First-principles data

FeBi2 [I4/mcm] by r2SCAN → bulk modulus B 67 GPa
Pt4CuSn [C2/m] by r2SCAN → bulk modulus B 211 GPa
Hg2CdTeSe2 [Cmc2_1] by r2SCAN+rVV10 → bulk modulus B 49 GPa
La3Rh2Cu2Ge2Si2 [Immm] by r2SCAN → bulk modulus B 109 GPa
Ruddlesden-Popper Ba2ZrS4 by r2SCAN+rVV10 → bulk modulus B 62 GPa
LuZnSn2 [P4/nmm] by r2SCAN → bulk modulus B 70 GPa
VFe2Pt8 [C2/m] by r2SCAN → bulk modulus B 235 GPa
LaNiPdSi2 [I-4m2] by r2SCAN → bulk modulus B 127 GPa
TaVCo [Amm2] by r2SCAN → bulk modulus B 209 GPa
BaLa2PtO5 [P4/mbm] by r2SCAN → bulk modulus B 125 GPa
manganese disulfate (Mn(SO4)2) [R3] by r2SCAN+U → bulk modulus B 53 GPa
Sr2CrN3 [Cmcm] by r2SCAN → bulk modulus B 98 GPa
Ag2CoPdF6 [P-1] by r2SCAN+U → bulk modulus B 55 GPa
Ho3Pd2Ga9 [Immm] by r2SCAN → bulk modulus B 100 GPa
Ba3Ni2O6 [I4/mmm] by r2SCAN+U → bulk modulus B 98 GPa
Mg2HfSnO6 [R3] by r2SCAN → bulk modulus B 175 GPa